crystal & space group & system & functional & remark & E$_{form}$ [eV] \\
\hline
PdAu$_9$Ag$_2$ & P4/mmm & neutral Ag vacancy ($\mathrm{V_{Ag}}$), 24-atom cell, μ$_i$ = μ$_i$(pure element) & DFT-LDA & doubtful: it includes the strain energy of another functional's geometry & 1.7 \\
Ba$_2$PbRuO$_6$ & I4/m & neutral antisite Pb on the Ba sublattice ($\mathrm{Pb_{Ba}}$), 30-atom cell, μ$_i$ = μ$_i$(pure element) & r2SCAN meta-GGA & - & 4.4 \\
Ti$_3$Pt$_2$Ga & P4/mmm & neutral antisite Ga on the Pt sublattice ($\mathrm{Ga_{Pt}}$), 24-atom cell, μ$_i$ = μ$_i$(pure element) & HSE06 hybrid DFT & doubtful: it includes the strain energy of another functional's geometry & 0.9 \\
Sc$_5$Pd$_2$As & Fmmm & neutral antisite As on the Pd sublattice ($\mathrm{As_{Pd}}$), 32-atom cell, μ$_i$ = μ$_i$(pure element) & PET-OMat-S (machine-learned potential) & - & -0.8 \\
Rb$_2$TeN$_2$ & C2/c & neutral Rb vacancy ($\mathrm{V_{Rb}}$), 30-atom cell, μ$_i$ = μ$_i$(pure element) & PET-OMat-S (machine-learned potential) & - & 1.9 \\
KYGeS4 & P21 & neutral S vacancy (site 1 of 4), 28-atom cell, from the pure elements & r2SCAN meta-GGA & - & 2.0 \\
Cs$_2$IrFCl$_5$ & I4mm & neutral Cl vacancy ($\mathrm{V_{Cl}}$) (site 2 of 2), 36-atom cell, μ$_i$ = μ$_i$(pure element) & r2SCAN meta-GGA & - & 1.8 \\
MgCu2P2O8 & P1 & neutral P-on-Cu antisite (site 2 of 2), 26-atom cell, from the pure elements & GAM & doubtful: it includes the strain energy of another functional's geometry & 0.3 \\
CaCu$_3$S$_3$ & R$\bar{3}$ & neutral S self-interstitial ($\mathrm{S_{i}}$), 28-atom cell, μ$_i$ = μ$_i$(pure element) & r²SCAN+rVV10 & doubtful: it includes the strain energy of another functional's geometry & 1.1 \\
LaRhSb$_2$ & C2/m & neutral Sb self-interstitial ($\mathrm{Sb_{i}}$), 32-atom cell, μ$_i$ = μ$_i$(pure element) & r²SCAN+SOC & doubtful: it includes the strain energy of another functional's geometry & 1.8 \\
RbBeCl$_3$ & C2/m & neutral Cl vacancy ($\mathrm{V_{Cl}}$) (4-fold site), 30-atom cell, μ$_i$ = μ$_i$(pure element) & r²SCAN+D3(BJ) & doubtful: it includes the strain energy of another functional's geometry & 4.9 \\
ScIn$_2$AlO$_6$ & R3 & neutral antisite In on the Al sublattice ($\mathrm{In_{Al}}$), 40-atom cell, μ$_i$ = μ$_i$(pure element) & DFT (PBEsol) & - & 3.9 \\
Cs$_2$Pt$_3$S$_4$ & Fmmm & neutral antisite Pt on the S sublattice ($\mathrm{Pt_{S}}$), 36-atom cell, μ$_i$ = μ$_i$(pure element) & HSE06 hybrid DFT & - & 3.0 \\
GaAl$_5$As$_5$Sb & Pm & neutral As vacancy ($\mathrm{V_{As}}$) (site 4 of 5), 48-atom cell, μ$_i$ = μ$_i$(pure element) & BEEF-vdW & - & 4.1 \\
Ba$_2$Pt$_3$Ga & Pmm2 & neutral Ba self-interstitial ($\mathrm{Ba_{i}}$), 24-atom cell, μ$_i$ = μ$_i$(pure element) & PET-OMat-S (machine-learned potential) & - & 2.3 \\
Y2Ir4GeSi3 & P-4m2 & neutral Si interstitial, 30-atom cell, from the pure elements & r²SCAN-L & doubtful: it includes the strain energy of another functional's geometry & 2.5 \\